DFT results

Q: What does ωB97M-V/SMD//B3LYP-D4 give for the splitting of Ga(OH)2(H2O)-OGa(OH)2(H2O) (model cluster for Ga2O3) at its Ga–O bond by the HF2⁻ anion together with the NH4⁺ cation in aqueous medium (route starting with metal binding of the new group, in 1 M pre-associated etchant with 3 extra explicit solvent waters) (remark: this method missed its lab check; includes the metal's uptake of water; the metal may hold too few waters; forms with a further bridge, which can be much lower, were left out)?
A: The electronic energy of the post-reactive complex measured from the reactants at infinite separation is -116.8 kJ mol⁻¹.